crystal	space group	system	functional	result
corundum (Al2O3)	-	As_Al center, q = +2	GGA-PBEsol	d(As–O) for the 3 closest O atoms 1.82 angstrom; radial force constant kr between As and each of its 3 nearest O neighbours 10.9 eV/Å²; arsenic–oxygen separation for the 4th to 6th closest neighbouring oxygen atoms 1.90 angstrom; As–O stretching force constant for the 4th to 6th nearest O atoms 5.2 eV/Å²
corundum-type Ga2O3	-	As_Ga center, neutral charge state	GGA-PBEsol	d(As–O) for the 3 closest O atoms 2.06 angstrom; radial force constant kr between As and each of its 3 nearest O neighbours 2.1 eV/Å²; arsenic–oxygen separation for the 4th to 6th closest neighbouring oxygen atoms 2.16 angstrom; As–O stretching force constant for the 4th to 6th nearest O atoms 0.9 eV/Å²
wurtzite ZnO	P63mc	As on Zn's site, charge +3	GGA-PBEsol	d(As–O) for the 4 closest O atoms 1.74 angstrom; radial force constant kr between As and each of its 4 nearest O neighbours 20.3 eV/Å²
rutile GeO2	P4_2/mnm	As_Ge center, q = +1	GGA-PBEsol	d(As–O) for the 4 closest O atoms 1.85 angstrom; radial force constant kr between As and each of its 4 nearest O neighbours 8.0 eV/Å²; arsenic–oxygen separation for the 5th to 6th closest neighbouring oxygen atoms 1.88 angstrom; As–O stretching force constant for the 5th to 6th nearest O atoms 4.9 eV/Å²
monoclinic HfO2	P2_1/c	As_O center, 3-fold O site, q = -1, relaxed with As off-center	HSE	interatomic distance from As to its 2nd nearest O among the neighbours of As and of its original site 2.93 angstrom; spring constant for stretching between arsenic and the 2nd closest oxygen atom adjacent to it or to its initial position 2.9 eV/Å²
monoclinic ZrO2	P21/c	As on Zr's site, charge -1	r²SCAN	As–O distance (5th nearest O atom) 2.62 angstrom; bond-stretching force constant k between As and its 5th closest O atom -1.1 eV/Å²; As–O distance (6th nearest O atom) 2.64 angstrom; bond-stretching force constant k between As and its 6th closest O atom -0.9 eV/Å²; As–O distance (7th nearest O atom) 2.72 angstrom; bond-stretching force constant k between As and its 7th closest O atom -0.8 eV/Å²